Simulation summary

Calculations on one impact of a neutral 50 eV Ar atom on freestanding monolayer h-BN (incident along the normal, aimed at a point 0.1 Å from the highest B atom, on a line that passes 0.10 Å from B at the top and 1.38 Å from N at the top, slab at 0 K, at the moment of the greatest force on the projectile) with r2SCAN (remark: not checked against measurements; one trajectory, not a mean) yield a relative potential energy (reference: substrate at rest, projectile far from the surface) of 21.88 eV. Calculations on a bilayer of GaSe-type GaInS2 (S-Ga-In-S from the bottom) on SnS2 in AbC BccB stacking (sites lettered from the bottom, anions in capitals, strained to a common lattice) with LDA (remark: not checked against measurements) yield a calculated energy gap of 0.85 eV. With HISS + one-dimensional multiphonon theory with HSE06 coupling, we obtain for the Au-N pair (Au_Si–N_Si) in c-Si (net spin 2 μB at charge 0 and 1 μB at charge -1) (remark: the spin is unsure; from an extrapolated curve; other routes probably dominate; such values missed their lab check badly, and real capture can be far faster) a hole capture cross section by direct multiphonon emission at 300 K for the defect in charge state -1 of 2e-23 cm². Calculations on gaseous P(NH2)(OtBu)2 (name: aminobis(tert-butoxy)phosphine) with ωB97X-D3(BJ) yield a P–N separation of 1.688 Å, a center–ligand internuclear distance R(P–O) of 1.636 Å, a N–P–O valence angle of 99 degrees and an O–P–O angle of 97 degrees. Calculations on the band of the bend of CH bonded to two C and Pt (mixed with the C-C stretch of CH bonded to two C and Pt; the 3rd highest in wavenumber of 5 such; 3 modes per cell) at the reacting site after the step Pt(MeCp)Me3 → C9H15Pt* + H* (Pt(MeCp)Me3 dissociates at a C-H bond of the ring's methyl) on p(2×2)-O on Ru(0001) at a quarter monolayer in hcp hollows (1.0 nm² cell) with r²SCAN+rVV10 (remark: the product may have lower forms) yield a portion of the band attributable to the stated motion of 53 %. Calculations on the ligand transfer F* + BBr3 → Br* + BFBr2, which hands Br to a top Zn atom (originally bonded to 5 F) on ZnF2 surface with (110) orientation (1.65 nm² cell) with ωB97M-V//r²SCAN+rVV10 (remark: not checked against measurements; the product has a lower form) yield an energy change from the most tightly bound state found to the separated products of 1.45 eV. Calculations on a single N2 molecule on freestanding single-layer 1H-MoS2 with a V_MoS6 vacancy complex (one Mo and all six neighbouring S removed) (at the transition state for passing through) with RPBE-D3(0) on r²SCAN+rVV10 geometries (remark: the gas bonds to the opening on its way, and may stay there; the molecule can also react with the sheet) yield a total magnetic moment of 6 μB. Calculations on P on C's site next to a vacancy of C in 4H-SiC (P63mc) (on the hexagonal site of C and the quasi-cubic site of C, net spin 0 μB at charge +1 and 1 μB at charge 0) with r2SCAN (remark: one charge is never the lowest (negative U); such values missed their lab check) yield an E_rel (q = +1, from the q = 0 geometry) of 0.65 eV, a Huang–Rhys factor on the q = +1 potential energy surface, starting from the q = 0 structure of 17, an effective phonon energy ħΩ in charge state +1, along the +1/0 configuration coordinate of 34 meV, an E_rel (q = 0, from the q = +1 geometry) of 0.52 eV, a Huang–Rhys factor on the q = 0 potential energy surface, starting from the q = +1 structure of 16 and an effective phonon energy ħΩ in charge state 0, along the +1/0 configuration coordinate of 28 meV. With HSE06, we obtain for the Si-Ti pair (Si_Hf–Ti_Hf) in baddeleyite-type HfO2 (charge +1, spin 1/2, about C1 symmetry, nucleus: O with 3 Hf at 2.07 to 2.18 Å and 1 O at 2.16 Å, 2.16 Å from the atom with the most spin) (remark: a lower, rearranged state exists) a Fermi contact hyperfine coupling a_iso of ¹⁷O of -75.5 MHz, a ¹⁷O dipolar hyperfine coupling T (A∥ = a_iso + 2T) of -77.4 MHz, a nuclear quadrupole coupling constant of ¹⁷O of -6.77 MHz, an electric field gradient asymmetry parameter of 0.05, a local spin population from Voronoi analysis of 0.473 electrons and an atomic s spin population ρs (PAW sphere) of 0.012 electrons. With r²SCAN+rVV10, we obtain for the band of the bend of OH bonded to Hf (2 modes per cell) at the reacting site before the step Hf-O-H* + Hf(NMe2)4 → Hf-O-Hf(NMe2)3* + HNMe2 (earlier: HfCl4 binds at O-H and loses Cl as HCl, then H2O replaces the grafted group's Cl with OH, releasing HCl (three times)) on α-cristobalite SiO2(101) with 4.9 single silanols per nm² (1.6 nm² cell) (remark: such values missed their lab check in r2SCAN+rVV10; less sure, as it couples to atoms that were held) a lowest harmonic normal-mode frequency within the band of 625 cm⁻¹ and a ν̃_harm of the band's highest-wavenumber component of 653 cm⁻¹. With PBEsol + non-self-consistent spin-orbit coupling on rescaled r²SCAN geometries, we obtain for a free-standing 1.14 nm thick (001) film of TaP (I41md) (8 atomic layers, unlike faces with the top one Ta-terminated, with 9 F atoms/nm² adsorbed in an ordered layer on the top face, 300 K, current along the less conductive in-plane <100> axis) (remark: not checked against measurements; for the clean film: functionals differ widely on its moments) a ballistic conductance ratio G/G_clean (same crystallographic direction) of 0.566. With r2SCAN, we obtain for antipolar o-ZrO2 (Pbca) with 6.25% Ca cation substitution compensated by 3.12% vacancies on the O sublattice (clamped to the polar phase's (111) plane at -2% biaxial strain, in its own lowest orientation, one quasi-random Zr30Ca2O62 cell) (remark: not checked against measurements) a shortest lattice parameter of the pseudocubic cell of 5.039 Å, a middle pseudocubic lattice parameter of 5.120 Å and a longest pseudocubic lattice constant of 5.236 Å. Calculations on the Ga-vacancy pair (Ga_Al–V_N) in wurtzite AlN (charge -2, spin 1/2, about Cs symmetry, nucleus: Al with 3 N at 1.94 to 1.96 Å, 2.71 Å from the atom with the most spin, mean of 2 alike) with PBEsol on HSE06 geometries (remark: the isotropic part lacks core polarization) yield a ²⁷Al isotropic hyperfine coupling constant of 331 MHz and a ²⁷Al anisotropic hyperfine constant b (A∥ = a + 2b) of 17.3 MHz. With rev-vdW-DF2//r²SCAN+rVV10, we obtain for the reaction GaCl3(N2H4)2* + 3 H* (on O) → Ga vacancy holding 3 H + GaCl3(N2H4)2(g) at a top Ga atom (originally bonded to 3 O) on clean β-Ga2O3(010) surface (1.37 nm² cell) (remark: not checked against measurements; a state may be metastable; the surface is metastable, as it has a lower form) an etch product desorption energy of 3.60 eV. With RPBE on rescaled r²SCAN geometries, we obtain for an extra H atom in amorphous W36Si14N50 (mean over cells, without zero-point energy) (remark: not checked against measurements; a site's energy may be too low, if the glass itself settled; for H in metallic glasses such barriers are mostly above the measured ones; a learned potential made the glass) a diffusion barrier of 1.64 eV. Calculations on the reaction SiBr3CH3* → SiBr3* + CH3* on Si/Ti-terminated C54-TiSi2(131) (axes a < b < c) with r²SCAN+rVV10//rev-vdW-DF2 (remark: the same calculation in rev-vdW-DF2 missed its lab check; only an estimate, as no saddle converged; further bonds break past the saddle) yield an activation barrier relative to the adsorbed reactant of 0.89 eV and an ETS relative to the gas-phase reactant of -0.30 eV.